{"formula": "CHCHCHCHCHCH on Cu(111)", "xc": "rev-vdW-DF2", "d(C_ads–Cu_surf), shortest [Å]": 1.97, "d_max(C-C) within the adsorbate [Å]": 1.46}
{"formula": "SiMe4 adsorbed on bare Cu2O(111)", "case": "coverage 0.81 × 10¹⁴ cm⁻², molecular state", "xc": "r2SCAN+rVV10", "length of the shortest adsorbate-to-surface C-Cu bond [Å]": 2.19, "length of the shortest adsorbate-to-surface H-Cu bond [Å]": 1.90, "largest change in d(Si–C) from the free to the adsorbed molecule [Å]": 0.027, "largest change in d(C–H) from the free to the adsorbed molecule [Å]": 0.024}